DFT results

r2SCAN run on amorphous phase of In-Ga-Zn-O with 1:3:2 cation stoichiometry, H atom (of a hydroxyl; nearest O at 1.000 and 1.68 Å; its O has Ga at 1.96 Å (which has 3 O), Zn at 2.01 Å (5 O), Zn at 2.20 Å (4 O)) at an O vacancy holding two H (charge +2; as one H on metal and a hydroxyl; the missing O was bonded to 2 Ga and 2 Zn; nearest metals Zn at 1.5 Å, Ga at 1.9 Å, Zn at 2.2 Å, Ga at 2.3 Å and Ga at 3.3 Å) (remark: such values missed their lab check, which had only other elements; a learned potential made the glass) finished: ²H NMR quadrupolar coupling parameter C_Q = 0.196 MHz, electric field gradient asymmetry parameter = 0.07
r2SCAN run on chlorine incorporated in place of oxygen in an amorphous oxide of In, Ga and Zn in the atomic ratio 2:3:1, oxygen site, original nearest neighbors: Ga 1.83 Å, In 2.01 Å, In 2.33 Å (remark: a learned potential made the glass; not checked against measurements; one site in one model) finished: Fermi level, counted upwards from the conduction band minimum, at which the ion takes two electrons and parts into a neutral O vacancy and a distant ion (charge +1) = -0.20 eV
DD-PBE0 on HSE06 geometries run on cassiterite (tin dioxide), Sn-site Co, charge 0, spin 1/2, about D2h symmetry, nucleus: Sn with 6 O at 2.05 to 2.08 Å, 3.15 Å from the atom with the most spin, mean of 2 alike finished: site spin magnetisation (Voronoi-cell integration) = 0.000 electrons
r²SCAN with semicore states run on amorphous InGaO_x (In/Ga = 1/5), O atom (bonded to 1 In and 2 Ga at 1.84 to 2.36 Å), non-defective cell, melt-quench realization 5 (remark: such values missed their lab check; a learned potential made the glass) finished: ¹⁷O NMR quadrupolar coupling parameter C_Q = 4.05 MHz
r²SCAN ΔSCF on HSE06 geometries run on amorphous Al2O3 on amorphous InGaZnO4, O atom (bonded to 1 H at 0.99 Å, 1 Ga at 1.91 Å and 1 Zn at 1.98 Å; bonded to the added H; 1.5 Å into the amorphous InGaZnO4 from the interface) at Fe on Ga's site with added H (charge +1; spin moment 5 μB; 1.6 Å into the amorphous InGaZnO4 from the interface) in a stack (remark: atoms' shifts narrowly missed their lab check; one small model of the interface; the mean of any spin-split line) finished: O 1s BE shift (reference: mean peak position inside the amorphous InGaZnO₄, defect absent) = 1.81 eV
r²SCAN+rVV10//rev-vdW-DF2 run on sublimation 1/2 Ti2(C8H13O3)2(OiPr)6(s) → TiC17H34O6(g) (C8H13O3 has SMILES CC([O-])=CC(=O)OC(C)(C)C), hypothetical molecular crystal isostructural with its zirconium counterpart, space group P1̄, 2 formula units per primitive cell (remark: the same calculation in rev-vdW-DF2 missed its lab check on differences between like compounds) finished: static energy of sublimation ΔE_sub, phonons and molecular vibrations excluded = 147.7 kJ mol⁻¹, ΔH_subl at 298 K (est., static energy less 2RT) = 142.7 kJ mol⁻¹
r2SCAN run on amorphous GaZnO_x (Ga/Zn = 1/5), Zn atom (bonded to 4 O; to 5 O without the defect; 2.23 Å from the defect) at an O vacancy (charge +2; the missing O was bonded to 4 Zn; nearest metals Zn at 2.0 Å, Zn at 2.2 Å, Zn at 2.6 Å, Zn at 2.9 Å and Zn at 3.3 Å) (remark: such values missed their lab check; a learned potential made the glass) finished: ⁶⁷Zn quadrupole coupling C_Q (eQV_zz/h) = 10.3 MHz, electric field gradient asymmetry parameter = 0.69
PBE0-D3(BJ)//ωB97X-D3(BJ) run on gas-phase abstraction Ti(CH3)2Cp2 + Cl → Ti(CH2)(CH3)Cp2 + HCl (remark: the same calculation in ωB97M-V missed its lab check on activation energies; the saddle lies below the separated products) finished: ΔH‡ (298 K, doublet path, vs. separated reactants) = -75.3 kJ mol⁻¹
r²SCAN with semicore states run on amorphous phase of In-Ga-Zn-O with 2:1:3 cation stoichiometry, In atom (bonded to 5 O at 2.05 to 2.28 Å), non-defective cell, melt-quench realization 4 (remark: such values missed their lab check, which had only other elements; a learned potential made the glass) finished: ¹¹⁵In quadrupolar coupling constant C_Q = -267 MHz
RPBE run on O_1 on Pt(100) (remark: the same calculation in r2SCAN+rVV10 missed its lab check on barriers) finished: surface migration energy by the hopping mechanism, easiest direction = 0.331 eV
optB88-vdW//rev-vdW-DF2 run on Al(CH₃CH(CH₂)CH₃)3(ads) → Al(CH₃CH(CH₂)CH₃)2(ads) + CH₃CH(CH₂)CH₃(ads) on RuAl(100), Al termination (remark: the same calculation in rev-vdW-DF2 missed its lab check) finished: energy barrier for the surface reaction from the adsorbed initial state = 0.62 eV
PBEsol run on OH-terminated α-cristobalite SiO₂(101) with 4.9 single Si-OH groups per nm², band of the antisymmetric deformation of CH3 bonded to C (6 modes per cell) at the reacting site after the step O-H* + Hf(OEt)4 → O-Hf(OEt)3* + EtOH, cell area 1.6 nm² (remark: such values missed their lab check in r2SCAN+rVV10; the product may have lower forms) finished: intensity-weighted band center in the harmonic approximation = 1411 cm^-1